* amorphous SiO2 film surface with an areal OH density of 4.1/nm², reaction O-[C3H9Si]* + ZrCl4 → O-ZrCl3* + [C3H9Si]Cl at a full inhibitor layer of (dimethylamino)trimethylsilane (bound by SiMe3(NMe2) + H* → SiC3H9* + C2H7N; 2.8 per nm²), less one molecule per cell,, 1.45 nm² supercell, gas pressure 10 Pa: transition-state theory on ωB97M-V//r2SCAN+rVV10 (remark: not checked against measurements; one patch of a glass that a learned potential made; the slab has a lower form; with estimated vibrations) log10[k(250 °C)/s⁻¹] for the adsorbed precursor state reacting -1.8
* a-Si3N4 with an areal density of 4.3 per nm² for NH2 and 4.3 per nm² for NH, reaction Ru(dmbd)(CO)3 → Ru(dmbd)(CO)2* + CO (Ru(dmbd)(CO)3 = tricarbonyl(2,3-dimethylbutadiene)ruthenium) at a full inhibitor layer of acetic acid (bound by AcOH + NH2* → C2H3O2* + NH3; 4.3 per nm²), 1.16 nm² supercell, gas pressure 10 Pa: transition-state theory on optB88-vdW//r2SCAN+rVV10 (remark: not checked against measurements; a spectator ligand has slipped on or left its metal; its edge-sharing tetrahedra may be unusually reactive; one patch of a glass that a learned potential made; the slab has a lower form; with estimated vibrations) log10[k(250 °C)/s⁻¹] for the adsorbed precursor state reacting -10.8